- In₂SiF₆ in Fm-3m: LDA (remark: doubtful) direction-averaged hole mass mh (harmonic mean) 3.087 m_e
- ZrCl₄ in P2/c: r2SCAN (remark: doubtful) direction-averaged hole mass mh (harmonic mean) 1.820 m_e
- BiSBr, sheet, -0.75% biaxial strain in its plane: PBE (remark: doubtful: the k-points may have missed a band edge, or a crossing of bands) direction-averaged hole mass mh (harmonic mean) 0.815 m_e
- HfSi₃O₈ in P3m1: r2SCAN direction-averaged hole mass mh (harmonic mean) 1.627 m_e
- ScYAlN₃ in Imm2: PBE direction-averaged hole mass mh (harmonic mean) 0.424 m_e
- Ba₂ScTaO₆ in Pmm2, +3% [100] uniaxial strain, lateral dimensions fixed: PBEsol (remark: doubtful) direction-averaged hole mass mh (harmonic mean) 1.657 m_e
- Pb₂HfTiO₆ in P4mm, (100) biaxial strain, ε = -1.5%: AM05 direction-averaged hole mass mh (harmonic mean) 0.532 m_e
- Mg₅Cd₃S₈ in P-42m: PBEsol direction-averaged hole mass mh (harmonic mean) 0.547 m_e, total-energy difference E − E(ordered P-4) 0.584 meV per atom
- MgZnO₂ in P-4m2, (110) biaxial strain, ε = -2.4%: r2SCAN direction-averaged hole mass mh (harmonic mean) 0.891 m_e, ΔE vs. the undeformed cell 4.984 meV per atom, average in-plane stress (tensile positive) -2.898 GPa
- SnSi2O6 in C222: PBE (remark: doubtful) direction-averaged hole mass mh (harmonic mean) 2.026 m_e
- PbMnSe2 in I41/amd: PBE (remark: doubtful: the gap is so narrow that the bands may be inverted) direction-averaged hole mass mh (harmonic mean) 0.261 m_e
- Y2Sc2AlN5 in Cm, -3.6% uniaxial strain along [100]: PBEsol direction-averaged hole mass mh (harmonic mean) 0.480 m_e, ΔE vs. the undeformed cell 17.12 meV per atom, uniaxial stress (+ tensile, − compressive) -12.78 GPa
- Ga₃AlAs₄ in P3m1, at p = 2 GPa: LDA direction-averaged hole mass mh (harmonic mean) 0.147 m_e
- Ga₃AlO₆ in Cm: LDA (remark: doubtful) direction-averaged hole mass mh (harmonic mean) 3.193 m_e
- hexagonal CdSe, (0001) biaxial strain, ε = +1.2%: r2SCAN direction-averaged hole mass mh (harmonic mean) 0.255 m_e, ΔE vs. the undeformed cell 1.860 meV per atom, average in-plane stress (tensile positive) 0.981 GPa; vs expt.: unstrained CdSe (P63mc): hole mass 0.6 m_e (density-of-states)
- In₃Ga₂N₅ in R3m: r²SCAN+SOC (remark: doubtful: the gap is so narrow that the bands may be inverted) direction-averaged hole mass mh (harmonic mean) 0.102 m_e